DFT results

Ba2P (Fm-3m) was studied in rev-vdW-DF2, where its enthalpy of formation equals -0.89 eV per atom.
Within PET-OMAD-S (machine-learned potential), PdPt2Te6 (R-3) is found to have a shear sound speed (polycrystalline) of 1.776 km/s and a Debye temperature Θ_D from the average sound velocity of 205.2 K.
Within DFT-r2SCAN, Al6PAs5 (C222) is found to have an enthalpy of formation of -0.65 eV per atom.
Within DFT-PBEsol, RbTlCuAuI4 (C2) (-1% uniaxial strain along [100]) is found to have an energy relative to the unstrained structure of 0.250 meV atom⁻¹ and a σ (uniaxial, tension positive) of -0.221 GPa.